* magnesium aluminium oxide spinel [No. 227], substitutional Fe impurity at the Al site (FeAl), Δμi = 0 for all elements, relative to the elemental phases: rev-vdW-DF2 with HSE06 band edges (remark: not checked against measurements) defect formation energy with EF halfway between the VBM and CBM 5.17 eV, preferred defect charge q with the electron chemical potential at mid-gap 0.00 e
* cubic AlIn3As4 [No. 215], substitutional W impurity at the In site (WIn), ordered alloy, chemical potentials referenced to the elemental phases: r2SCAN+rVV10 with HSE06 band edges (remark: not checked against measurements) defect formation energy with EF halfway between the VBM and CBM 2.97 eV, preferred defect charge q with the electron chemical potential at mid-gap 1 e
* YAG (Y3Al5O12) [Ia-3d], Zr on Al's site, on the 16a site with 6 O neighbours at a mean 1.92 Å, with the pure elements as reservoirs: r2SCAN with HSE06 band edges (remark: not checked against measurements) defect formation energy with EF halfway between the VBM and CBM -1.11 eV, preferred defect charge q with the electron chemical potential at mid-gap 1 e
* rhombohedral barium titanium oxide, substitutional Sr impurity at the Ti site (SrTi), Δμi = 0 for all elements, relative to the elemental phases: r2SCAN with HSE06 band edges (remark: not checked against measurements) defect formation energy with EF halfway between the VBM and CBM 5.04 eV, preferred defect charge q with the electron chemical potential at mid-gap -2 e
* ZrO2 [P42/nmc], interstitial Ag, with the pure elements as reservoirs: rev-vdW-DF2 with HSE06 band edges (remark: a lower state may be missing; not checked against measurements) defect formation energy with EF halfway between the VBM and CBM 4.78 eV, preferred defect charge q with the electron chemical potential at mid-gap 1 e
* In4AsP3 [P-43m], interstitial O, an ordered alloy, with the pure elements as reservoirs: HSE (remark: a lower state may be missing; not checked against measurements) defect formation energy with EF halfway between the VBM and CBM -1.15 eV, preferred defect charge q with the electron chemical potential at mid-gap 0.00 e, formation energy E_f of the defect with charge 0 for a Fermi level at the top of the valence band -1.15 eV
* zincblende aluminum monophosphide [No. 216], substitutional In impurity at the Al site (InAl), Δμi = 0 for all elements, relative to the elemental phases: rev-vdW-DF2 with HSE06 band edges (remark: not checked against measurements) defect formation energy with EF halfway between the VBM and CBM 1.08 eV, preferred defect charge q with the electron chemical potential at mid-gap 0.00 e
* cubic BAs [F-43m], Sb on B's site, with the pure elements as reservoirs: rev-vdW-DF2 with HSE06 band edges (remark: not converged with the cell's size; not checked against measurements) defect formation energy with EF halfway between the VBM and CBM 5.43 eV, preferred defect charge q with the electron chemical potential at mid-gap 1 e
* zinc-blende GaAs [F-43m], Ru on Ga's site, with the pure elements as reservoirs: rev-vdW-DF2 with HSE06 band edges (remark: not checked against measurements) defect formation energy with EF halfway between the VBM and CBM 2.22 eV, preferred defect charge q with the electron chemical potential at mid-gap 1 e
* γ-InSe [R3m], S on Se's site, on the 3a site with 3 In neighbours at a mean 2.65 Å, with the pure elements as reservoirs: rev-vdW-DF2 with HSE06 band edges (remark: not checked against measurements) defect formation energy with EF halfway between the VBM and CBM -0.12 eV, preferred defect charge q with the electron chemical potential at mid-gap 0.00 e
* α-germanium(II) selenide [No. 62], substitutional O impurity at the Se site (OSe), Δμi = 0 for all elements, relative to the elemental phases: r2SCAN+rVV10 with HSE06 band edges (remark: not checked against measurements) defect formation energy with EF halfway between the VBM and CBM -1.22 eV, preferred defect charge q with the electron chemical potential at mid-gap 0.00 e
* InAl7N8 [Cm], Bi on Al's site, an ordered alloy, on the 2a site with 4 N neighbours at a mean 1.91 Å, with the pure elements as reservoirs: HSE (remark: not checked against measurements) defect formation energy with EF halfway between the VBM and CBM 6.93 eV, preferred defect charge q with the electron chemical potential at mid-gap 0.00 e, formation energy E_f of the defect with charge +2 for a Fermi level at the top of the valence band 3.08 eV, formation energy E_f of the defect with charge +1 for a Fermi level at the top of the valence band 4.69 eV, formation energy E_f of the defect with charge 0 for a Fermi level at the top of the valence band 6.93 eV, formation energy E_f of the defect with charge -1 for a Fermi level at the top of the valence band 11.36 eV
* zincblende cadmium(II) sulfide, substitutional Mg impurity at the Cd site (MgCd), Δμi = 0 for all elements, relative to the elemental phases: r2SCAN with HSE06 band edges (remark: not checked against measurements) defect formation energy with EF halfway between the VBM and CBM -1.66 eV, preferred defect charge q with the electron chemical potential at mid-gap 0.00 e
* zincblende gallium(III) antimonide [No. 216], substitutional Ti impurity at the Ga site (TiGa), Δμi = 0 for all elements, relative to the elemental phases: r2SCAN+rVV10 with HSE06 band edges (remark: an unsure finite-size correction; not checked against measurements) defect formation energy with EF halfway between the VBM and CBM 0.98 eV, preferred defect charge q with the electron chemical potential at mid-gap 0.00 e
* w-indium mononitride, substitutional Cu impurity at the In site (CuIn), Δμi = 0 for all elements, relative to the elemental phases: HSE (remark: an unsure finite-size correction; not checked against measurements) defect formation energy with EF halfway between the VBM and CBM 3.06 eV, preferred defect charge q with the electron chemical potential at mid-gap 2 e, formation energy E_f of the defect with charge +2 for a Fermi level at the top of the valence band 2.38 eV, formation energy E_f of the defect with charge 0 for a Fermi level at the top of the valence band 3.67 eV
* tetragonal GeSi3 [No. 115], substitutional C impurity at the Ge site (CGe), ordered alloy, chemical potentials referenced to the elemental phases: rev-vdW-DF2 with HSE06 band edges (remark: not checked against measurements) defect formation energy with EF halfway between the VBM and CBM 1.10 eV, preferred defect charge q with the electron chemical potential at mid-gap 0.00 e
* ceria (CeO2) [Fm-3m], Sb on Ce's site, with the pure elements as reservoirs: r2SCAN with HSE06 band edges (remark: not checked against measurements) defect formation energy with EF halfway between the VBM and CBM 7.32 eV, preferred defect charge q with the electron chemical potential at mid-gap 1 e
* Cu2O [Pn-3m], N on O's site, with the pure elements as reservoirs: rev-vdW-DF2 with HSE06 band edges (remark: not checked against measurements) defect formation energy with EF halfway between the VBM and CBM 2.61 eV, preferred defect charge q with the electron chemical potential at mid-gap -1 e
* h-boron nitride, Na interstitial defect (Na_{i}), Δμi = 0 for all elements, relative to the elemental phases: HSE (remark: a lower state may be missing; not checked against measurements) defect formation energy with EF halfway between the VBM and CBM 1.14 eV, preferred defect charge q with the electron chemical potential at mid-gap 1 e, formation energy E_f of the defect with charge +1 for a Fermi level at the top of the valence band -1.62 eV, formation energy E_f of the defect with charge 0 for a Fermi level at the top of the valence band 3.64 eV
* LiNbO3-type lithium metatantalate, substitutional C impurity at the Li site (CLi), Δμi = 0 for all elements, relative to the elemental phases: rev-vdW-DF2 with HSE06 band edges (remark: not checked against measurements) defect formation energy with EF halfway between the VBM and CBM 3.76 eV, preferred defect charge q with the electron chemical potential at mid-gap 3 e
* monoclinic Al7BN8 [No. 8], substitutional C impurity at the B site (CB), ordered alloy, chemical potentials referenced to the elemental phases: HSE (remark: not checked against measurements) defect formation energy with EF halfway between the VBM and CBM 4.49 eV, preferred defect charge q with the electron chemical potential at mid-gap 1 e, formation energy E_f of the defect with charge +1 for a Fermi level at the top of the valence band 1.96 eV, formation energy E_f of the defect with charge 0 for a Fermi level at the top of the valence band 5.08 eV, formation energy E_f of the defect with charge -1 for a Fermi level at the top of the valence band 9.01 eV
* ZB indium monophosphide, substitutional B impurity at the In site (BIn), Δμi = 0 for all elements, relative to the elemental phases: rev-vdW-DF2 with HSE06 band edges (remark: not checked against measurements) defect formation energy with EF halfway between the VBM and CBM 1.13 eV, preferred defect charge q with the electron chemical potential at mid-gap 0.00 e
* ScAl7N8 [Cm], H on N's site, an ordered alloy, on the 4b site with 3 Al + 1 Sc neighbours at a mean 1.91 Å, with the pure elements as reservoirs: HSE (remark: not checked against measurements) defect formation energy with EF halfway between the VBM and CBM 4.05 eV, preferred defect charge q with the electron chemical potential at mid-gap 2 e, formation energy E_f of the defect with charge +2 for a Fermi level at the top of the valence band -1.32 eV, formation energy E_f of the defect with charge +1 for a Fermi level at the top of the valence band 1.57 eV, formation energy E_f of the defect with charge 0 for a Fermi level at the top of the valence band 4.63 eV, formation energy E_f of the defect with charge -1 for a Fermi level at the top of the valence band 8.77 eV
* 4H-carborundum, Au interstitial defect (Au_{i}), Δμi = 0 for all elements, relative to the elemental phases: rev-vdW-DF2 with HSE06 band edges (remark: a lower state may be missing; not checked against measurements) defect formation energy with EF halfway between the VBM and CBM 9.85 eV, preferred defect charge q with the electron chemical potential at mid-gap 1 e
* rhombohedral germanium(II) telluride, substitutional Y impurity at the Ge site (YGe), Δμi = 0 for all elements, relative to the elemental phases: rev-vdW-DF2 with HSE06 band edges (remark: not checked against measurements) defect formation energy with EF halfway between the VBM and CBM -2.43 eV, preferred defect charge q with the electron chemical potential at mid-gap 1 e
* anatase (titanium(IV) oxide), substitutional F impurity at the O site (FO), Δμi = 0 for all elements, relative to the elemental phases: HSE (remark: not checked against measurements) defect formation energy with EF halfway between the VBM and CBM -2.21 eV, preferred defect charge q with the electron chemical potential at mid-gap 1 e, formation energy E_f of the defect with charge +1 for a Fermi level at the top of the valence band -4.05 eV
* rhombohedral yttrium oxide fluoride, Ta interstitial defect (Ta_{i}), Δμi = 0 for all elements, relative to the elemental phases: r2SCAN with HSE06 band edges (remark: a lower state may be missing; an unsure finite-size correction; not checked against measurements) defect formation energy with EF halfway between the VBM and CBM 4.17 eV, preferred defect charge q with the electron chemical potential at mid-gap 3 e
* wurtzite beryllium monoxide [No. 186], substitutional As impurity at the O site (AsO), Δμi = 0 for all elements, relative to the elemental phases: rev-vdW-DF2 with HSE06 band edges (remark: not converged with the cell's size; not checked against measurements) defect formation energy with EF halfway between the VBM and CBM 12.68 eV, preferred defect charge q with the electron chemical potential at mid-gap -1 e
* α-TeO2 [P41212], As on Te's site, with the pure elements as reservoirs: HSE (remark: not checked against measurements) defect formation energy with EF halfway between the VBM and CBM -0.28 eV, preferred defect charge q with the electron chemical potential at mid-gap -1 e, formation energy E_f of the defect with charge +1 for a Fermi level at the top of the valence band -1.03 eV, formation energy E_f of the defect with charge -1 for a Fermi level at the top of the valence band 1.82 eV
* rutile SnO2 [P42/mnm], In on Sn's site, with the pure elements as reservoirs: HSE (remark: a lower state may be missing; not checked against measurements) defect formation energy with EF halfway between the VBM and CBM 1.98 eV, preferred defect charge q with the electron chemical potential at mid-gap -1 e, formation energy E_f of the defect with charge +1 for a Fermi level at the top of the valence band 2.87 eV, formation energy E_f of the defect with charge 0 for a Fermi level at the top of the valence band 2.90 eV, formation energy E_f of the defect with charge -1 for a Fermi level at the top of the valence band 3.41 eV
* 2H-MoS2 [P63/mmc], As on Mo's site, with the pure elements as reservoirs: rev-vdW-DF2 with HSE06 band edges (remark: not checked against measurements) defect formation energy with EF halfway between the VBM and CBM 4.90 eV, preferred defect charge q with the electron chemical potential at mid-gap -1 e
* AlSb [F-43m], interstitial Ru, with the pure elements as reservoirs: r2SCAN+rVV10 with HSE06 band edges (remark: a lower state may be missing; not checked against measurements) defect formation energy with EF halfway between the VBM and CBM 1.86 eV, preferred defect charge q with the electron chemical potential at mid-gap 0.00 e